Simulation summary

Within optPBE-vdW, substitutional Ta on the Hf site (next to 6 Se) in Hf₂Se₄SnTe₂ in P3m1 (1 in 8) is found to have a density of states within about 0.4 eV of the Fermi level of 0.303 states/eV per atom.

Within DFT-r2SCAN, gadolinium(III) fluoride in Pnma is found to have a largest spin moment on one atom of 6.942 μB.

A two-dimensional structure of NbS₂Se₂Sn in C2/m (1 layer) was studied in DFT (LDA), where its work function equals 5.7 eV.

Within r2SCAN+SOC, neutral Cu on the Ru site in Cu₃RuZn₄ in P4/mmm (32-atom cell) is found to have a density of states within about 0.4 eV of the Fermi level of 0.345 states/eV per atom.

Within r2SCAN0, ordered Mg₀.₂₅Hg₀.₇₅Te in Pmn2₁ is found to have a theoretical widest gap near the Fermi level of 1.684 eV and a theoretical gap between filled and empty levels of 1.684 eV.

Within rVV10, a neutral Te vacancy defect (site 1 of 4) in HfTe₈VZr₂ in P2/m (24-atom cell, from the pure elements) is found to have a formation energy of 1.8 eV.

Within DFT-PBEsol, a neutral H vacancy defect (4-fold site) in FrH₂Na in P4/nmm (32-atom cell) is found to have a net spin moment of the cell of 1 μB and a largest spin moment on one atom of 0.013 μB.

A two-dimensional structure of FIrS in P3m1 (1 layer) was studied in r2SCAN+D3(BJ) (remark: doubtful), where its ionization potential equals 6.0 eV.